First-principles data

At the r2SCAN meta-GGA level, an In atom (bonded to 6 O; to 7 O without the defect; 3.91 Å from the defect) at an O vacancy (charge +2; the missing O was bonded to 2 In and 1 Ga; nearest metals In at 2.0 Å, In at 2.1 Å, Ga at 2.4 Å, In at 2.9 Å and Ga at 3.4 Å) in amorphous In-Ga oxide (In:Ga = 2:1) (remark: such values missed their lab check, which had only other elements; a learned potential made the glass; includes a lasting rearrangement of the glass) shows a quadrupole coupling C_Q of ¹¹⁵In of 88 MHz and a field-gradient asymmetry η of 0.70.